Calculated properties

Formula	Space group	System	Functional	Remark	Result
monoclinic hafnium(IV) oxide	P2₁/c	complex formed by oxygen-site carbon and hafnium-site titanium, energetically preferred configuration in each charge state	HSE06 hybrid DFT	an unsure charge correction; energies and stresses disagree on it; not checked against measurements	relaxation volume (charge +4, Fermi level at the valence band top) 4.0 Å³; relaxation volume (charge +4, Fermi level at the conduction band bottom) 4.3 Å³
adsorbed rhodium cluster of 4 atoms on clean GaN(10-10)	-	most stable of the structures adsorbed flat	r2SCAN+rVV10	-	shortest Rh-Rh distance within the cluster 2.40 Å; shortest distance to a surface N atom 1.97 Å; net Bader charge on the cluster 0.08 e; net Hirshfeld spin moment on the cluster 1.8 μB; adhesion energy against the free cluster frozen in this shape (positive if bound) 9.35 eV
silver substituted for nickel at the (110) twin boundary in MnP-structured NiSi	-	segregant areal density 1.47 nm^-2	RPBE	not checked against measurements	segregation energy from the same sort of site in bulk NiSi (negative if bound) (most stable site) -0.37 eV
H₂Se adsorbed on the clean W(110) surface	-	0.88 intact molecules per nm²	r2SCAN+rVV10	at best metastable, as a reacted form is lower in r2SCAN+rVV10	shortest bond from adsorbate Se to surface W 2.58 Å; largest change in Se-H bond length on adsorption 0.035 Å
gas-phase bond cleavage of CH₃CF=CH₂ giving CH₃CFCH + H	-	parent molecule: 2-fluoropropene	PBE0-D3(BJ)//ωB97X-D3(BJ)	not checked against measurements	bond dissociation energy at 0 K 4.77 eV
beryllium–iron neutral-atom pair in isolation	-	state: lowest found, energy reference: free atoms	scalar-relativistic LDA	not checked against measurements	interaction energy (0.35 Å apart) 613.8 eV; interaction energy (0.4 Å apart) 433.8 eV; interaction energy (0.45 Å apart) 316.7 eV; interaction energy (0.5 Å apart) 235.9 eV; interaction energy (0.6 Å apart) 132.8 eV; interaction energy (0.7 Å apart) 73.96 eV
carbon	Fd-3m	pulled along [100] under a steady isostatic pressure of 4 GPa, otherwise free to deform, stress and strain zeroed after pressurization	r2SCAN meta-GGA	past the first instability in r2SCAN	true tensile stress (at 32.5% tensile strain) 217.7 GPa; true tensile stress (at 35% tensile strain) 221.2 GPa; true tensile stress (at 37.5% tensile strain) 222.7 GPa; true tensile stress (at 40% tensile strain) 220.9 GPa; true tensile stress (at 42.5% tensile strain) 217.6 GPa
3C-SiC	F-43m	Ba on Si's site	r2SCAN with HSE06 band edges	-	transition level above valence band (+2/+1) 0.98 eV; transition level below conduction band (+2/+1) 1.24 eV; transition level above valence band (+1/0) 1.46 eV; transition level below conduction band (+1/0) 0.76 eV; transition level above valence band (0/-1) 1.90 eV; transition level below conduction band (0/-1) 0.32 eV